DFT-r2SCAN gives neutral arsenic on the phosphorus site (site 1 of 2) in ordered GaP$_{0.25}$As$_{0.75}$ [Cm] (32-atom cell, chemical potentials of the pure elements) a formation energy of 0.11 eV.